First-principles data

With ωB97M-V//ωB97X-D3(BJ), we obtain for the gas-phase addition of H2O to MoOCl4 to form Mo(OH)2Cl4 (remark: not checked against measurements) an activation enthalpy at 298 K relative to the separated reactants on the singlet surface of 123.2 kJ/mol.

Calculations on gaseous TaOCl2 (name: dichlorooxotantalum) with ωB97X-D3(BJ) yield a harm. freq. (mode 1/6, ascending) of 45 cm⁻¹, a harm. freq. (mode 2/6, ascending) of 100 cm⁻¹, a harm. freq. (mode 3/6, ascending) of 214 cm⁻¹, a harm. freq. (mode 4/6, ascending) of 393 cm⁻¹, a harm. freq. (mode 5/6, ascending) of 426 cm⁻¹ and a harm. freq. (mode 6/6, ascending) of 1042 cm⁻¹.

Calculations on the 81 O atoms in indium zinc oxide (amorphous, 1 In per 3 Zn) (defect-free, quenched sample 4) with r2SCAN meta-GGA (remark: not checked against measurements; a learned potential made the glass) yield an initial-state contribution to the oxygen 1s binding-energy shift, averaged over the 16 sites bonded to 2 indium and 2 zinc atoms and referenced to the average of all oxygen sites of 0.04 eV, an initial-state contribution to the oxygen 1s binding-energy shift, averaged over the 7 sites bonded to 3 indium and 1 zinc atoms and referenced to the average of all oxygen sites of 0.10 eV, an initial-state contribution to the oxygen 1s binding-energy shift, averaged over the 34 sites bonded to 1 indium and 3 zinc atoms and referenced to the average of all oxygen sites of 0.01 eV, an initial-state contribution to the oxygen 1s binding-energy shift, averaged over the 3 sites bonded to 1 indium and 4 zinc atoms and referenced to the average of all oxygen sites of 0.26 eV and a mean initial-state ΔEB(O 1s) for the 14 sites with O–Zn coordination number 4 (zero at the mean of all O sites) of -0.02 eV.

Calculations on the gas-phase dissociative electron attachment e⁻ + CFBr → CBr⁻ + F with ωB97M-V//ωB97X-D3(BJ) (remark: not checked against measurements) yield a thermochemical threshold at 0 K of 3.62 eV.

Calculations on diffusion of interstitial Br in rhodium (Fm-3m, #225) with r²SCAN+rVV10 + harmonic transition-state theory on rescaled r²SCAN geometries and vibrations (remark: not checked against measurements; the small cell strains the interstitial, raising its energy; the small cell strains the saddle, raising its energy; most of the impurity would be trapped at vacancies, so a measured diffusivity would be lower) yield a log₁₀[D(100 °C)/(m² s⁻¹)] of -23.7, a log₁₀[D(400 °C)/(m² s⁻¹)] of -15.7, a log₁₀[D(800 °C)/(m² s⁻¹)] of -12.0, an Arrhenius activation energy Ea of diffusion at 400 °C of 1.33 eV and a log10 D0 (D0 in m²/s, T = 400 °C) of -5.7.

With DFT-LDA, we obtain for wurtzite Al0.67Sc0.33N doped with O (12.5% of anion sites), charge-compensated by cation vacancies (4.17% of cation sites) (stress-free, one quasi-random Al30Sc16N42O6 cell, uniform polarization reversal through the layered hexagonal structure) a spontaneous polarization Ps (half the switched charge along c) of 99.2 μC/cm2.

Calculations on [Cu(CO3)(H2O)4](aq) (distorted octahedral, doublet, ligand bound by 2 O; ligand, in any protonation state: carbonate) with B3LYP-D4/C-PCM with no outer waters yield a shortest Cu–O bond distance to the ligand of 1.994 Å, a longest bond length from Cu to the ligand's O of 2.003 Å, a shortest Cu–OH2 bond length of 2.055 Å and a maximum Cu–O distance to coordinated water of 2.418 Å.

Calculations on the gas-phase dissociative ionization e⁻ + Si(iPr)F3 → SiF3 + iPr⁺ + 2 e⁻ with PBE0-D3(BJ)//ωB97X-D3(BJ) (remark: not checked against measurements) yield a thermochemical threshold at 0 K of 11.18 eV.

Calculations on the fcc Rh(111) / 4 atomic planes of rock-salt ZrN(001) / fcc Rh(111) junction (listed from the bottom up, matched at 5:3:5 surface cells, strained by up to 1.6%, each crystal's close-packed rows turned from the last one's by 14° then 14°, the two leads aligned) with LAK + Landauer transport (remark: the same calculation in r2SCAN missed its lab check on sharp joins of pure metals; an idealized interface) yield a specific resistance of 21.8 fΩ m², a ⟨R⟩, average electron reflection probability of 98.0 % and a Landauer G/A of 0.04487 ×10¹⁵ S/m².

Calculations on a single Ir adatom on W(110) with both in-plane lattice constants reduced by 3% with RPBE (remark: not checked against measurements) yield a surface migration energy by the hopping mechanism, easiest direction of 0.886 eV.

Calculations on germanium (Fd-3m, #227) (in shear on (001) along [100], other stresses relaxed) with r2SCAN meta-GGA yield an elastic strain energy per atom at a shear strain of 1.4% of 0.9 meV per atom, an elastic strain energy per atom at a shear strain of 3.5% of 5.8 meV per atom, an elastic strain energy per atom at a shear strain of 7% of 23.0 meV per atom, an elastic strain energy per atom at a shear strain of 10.5% of 51.1 meV per atom, an elastic strain energy per atom at a shear strain of 14% of 88.4 meV per atom and an elastic strain energy per atom at a shear strain of 17.5% of 132.6 meV per atom.

With HSE06 on r²SCAN geometries, we obtain for an In atom (neighbours O at 2.08, 2.10, 2.10, 2.14 and 2.33 Å; nearest metal Zn at 3.13 Å; 2.52 Å from the defect) at an O vacancy (charge +1; the missing O was bonded to 4 In; nearest metals In at 1.7 Å, In at 2.4 Å, In at 2.5 Å, In at 2.8 Å and Zn at 3.6 Å) in indium zinc oxide (amorphous, 2 In per 1 Zn) (remark: a learned potential made the glass; it may ionize in a larger cell; this form is never the stable one in HSE06) a local s spin magnetization inside the PAW sphere of 0.002 electrons, a p-projected spin density integrated over the atomic PAW sphere of 0.001 electrons and a d-projected spin population within the atomic PAW sphere of 0.001 electrons.

With CCSD(T)//PBE0-D3(BJ), we obtain for the gas-phase reaction Al(C2H5)3 → AlH(C2H5)2 + C2H4 (remark: the same calculation in ωB97M-V missed its lab check on main-group barriers) a single-step activation enthalpy at 298 K of 126.0 kJ/mol.

Calculations on a Ga atom (neighbours O at 1.85, 1.92 and 1.92 Å; H at 1.56 Å; nearest metal Zn at 2.82 Å; 1.56 Å from the defect) at an O vacancy holding one H (charge -1; as H on metal; the missing O was bonded to 1 Ga and 3 Zn; nearest metals Ga at 1.7 Å, Zn at 2.0 Å, Zn at 2.7 Å, Zn at 3.1 Å and Zn at 3.2 Å) in amorphous In-Ga-Zn-O (In:Ga:Zn = 1:3:6) with r²SCAN ΔSCF (remark: not checked against measurements; a learned potential made the glass; it may ionize in a larger cell; metals trap two of the electrons, and in HSE06 such forms are almost never as stable as charge +1; without the cell's charged background, about 0.2 eV higher per unit of positive charge) yield a XPS chemical shift ΔEb of the Ga 2p level relative to its mean in the defect-free film of 0.26 eV.

With rev-vdW-DF2//r²SCAN+rVV10, we obtain for tetrakis(ethylmethylamido)hafnium adsorbed on a full inhibitor layer of 3-hexyne (bound by hexyne → C6H9* + ½ H2; 3.2 per nm²), less one molecule per cell, on Ru(0001) (clean surface) (1.57 nm² cell) (remark: not checked against measurements) a non-dissociative adsorption energy (negative if bound) of -0.62 eV.

With ωB97M-V//r²SCAN+rVV10, we obtain for the reaction Hf(CF3COO)4* + 4 H* (on O) → Hf vacancy holding 4 H + Hf(CF3COO)4(g) at a top Hf atom (originally bonded to 5 O) on clean surface of amorphous HfO2 (1.19 nm² cell) (remark: not checked against measurements; a state may be metastable; crowded by its periodic images; one patch of a glass that a learned potential made) a desorption energy of the etching product of 4.59 eV.

Calculations on the gas-phase addition of BH3 to MoO2Br2 to form MoH(O)(BH2O)Br2 with PW6B95-D3(BJ)//ωB97X-D3(BJ) (remark: not checked against measurements) yield a 298 K enthalpy of the transition structure for elementary step 2 of 2 on the singlet PES relative to infinitely separated reactants of -62.5 kJ/mol.

Calculations on tantalum nitride (P-6m2, #187) (WC-type structure, in shear on (11-22) along [-1-123], other stresses relaxed) with DFT (PBEsol) (remark: not checked against measurements) yield an engineering shear strain at peak shear stress of 28 %.

With HSE06 on r²SCAN geometries, we obtain for an O atom (bonded to 3 In and 1 Ga; 2.67 Å from the defect) at an O vacancy (charge +2; the missing O was bonded to 3 In and 1 Ga; nearest metals Ga at 2.1 Å, In at 2.3 Å, In at 2.4 Å, In at 2.5 Å and Zn at 3.1 Å) in amorphous InGaZnO4 (remark: such values missed their lab check; a learned potential made the glass; includes a lasting rearrangement of the glass) a ¹⁷O NMR quadrupolar coupling parameter C_Q of 2.60 MHz.

Calculations on the dissociation of SbClBr2 into SbBr2 and Cl in the gas phase with PBE0-D3(BJ)//ωB97X-D3(BJ) (remark: not checked against measurements) yield a bond strength (BDE, 0 K) of 3.29 eV.

With r2SCAN meta-GGA, we obtain for 1/6[11-2](111) slip in silicon carbide (F-43m, #216) (in the glide set, under 2% compressive biaxial strain in the plane) a slip vector magnitude of 1.743 Å.

With RPBE//r²SCAN+rVV10, we obtain for the etch step (*O)SiF3 + HCl(g) → *OH + SiClF3(g) (HCl breaking the last Si-O back bond; once the site has reacted with 1 HF) on F/SiO2(0001) (α-quartz, F coverage 9.7 nm⁻²) (1.44 nm² cell) (remark: not checked against measurements) an E_ads = E(surface + reactant) − E(surface) − E(reactant) of 0.08 eV, a reaction energy from separated reactants to separated products of -0.25 eV, a final-state energy relative to the separated reactants (products still adsorbed) of -0.05 eV and a desorption energy of the gas-phase product of -0.21 eV.

Calculations on atomic F adsorbed on chlorinated rutile TiO2(110), with 2.6 terminal Cl and 2.6 bridging Cl per nm² (coverage 0.87 per nm²) with HSE06-D3//r²SCAN+rVV10 (remark: not checked against measurements; depends on the slab's thickness; a bond of the surface opens) yield an adsorption energy, defined as E(adsorbate/surface) − E(surface) − E(free adsorbate) of -2.99 eV and an adsorption energy using one-half the total energy of free F2 as the zero of -2.22 eV.

Calculations on the reaction O-H* + Hf(NMe2)4 → O-Hf(NMe2)3* + HNMe2 (Hf(NMe2)4 = tetrakis(dimethylamido)hafnium) at a full inhibitor layer of (dimethylamino)trimethylsilane (bound by SiMe3(NMe2) + H* → SiC3H9* + C2H7N; 2.7 per nm²), less one molecule per cell, on amorphous WO3 with 4.1 OH per nm² (a model of tungsten's native oxide) (1.46 nm² cell, gas at 10 Pa) with transition-state theory on rev-vdW-DF2//r²SCAN+rVV10 (remark: not checked against measurements; from a constrained structure, not a true saddle; may be too low, as electrons probably enter the slab's coarsely sampled conduction band; one patch of a glass that a learned potential made; the top may be a constrained point on the way into the layer; with estimated vibrations) yield an Arrhenius activation energy at 250 °C, relative to the adsorbed state of 1.56 eV, a log10[k(250 °C)/s⁻¹] for the adsorbed precursor state reacting of -5.5, a log10 of the backward rate constant (s⁻¹) at 250 °C of 6.2 and a log10 of the reaction probability at 250 °C of -19.4.